First-principles data

diamond cubic Si [Fd-3m], interstitial Pt, neutral
functional: HSE06 (partly with r²SCAN force constants) + T-matrix
remark: not checked against measurements; from a small supercell, whose images affect the defect strongly; rough, as an atom is too loosely held to be harmonic
frequency of resonant phonon scattering: 0.33 THz

beta-Ga2O3 [C2/m], C on O's site next to N on O's site, charge +3, at a 3-fold site of O, C1 symmetry, local vibrational mode: the 2nd highest of 2, mainly a stretch of O-C
functional: RPBE at r²SCAN's lattice
remark: its lab check passed, but had no case like this; the structure may be metastable in r2SCAN
ω$_{harm}$: 1041 cm⁻¹